Simulation summary

formula, case, functional, remark, ETS relative to the gas-phase reactant [eV]
dissociation of adsorbed H2O into adsorbed OH and H on CO-precovered Ru(0001) (9.8 CO per nm²), simulation cell of 1.02 nm² in the surface plane, r²SCAN+rVV10//rev-vdW-DF2, the same calculation in rev-vdW-DF2 missed its lab check on clean surfaces' barriers; any barrier to entering the layer is left out, 0.24
reaction Rh(MeCp)(chd)* → Rh(cyclo[CH2CHCHCHCHCH])(MeCp)* + H* on Rh(111) precovered with 7.6 CO per nm², "1.57 nm² cell, chd: 1,3-cyclohexadiene", optB88-vdW//rev-vdW-DF2, "the same calculation in rev-vdW-DF2 missed its lab check on clean surfaces' barriers; the barrier may be too high, as the path starts above the reactants' lowest state; any barrier to entering the layer is left out", -1.42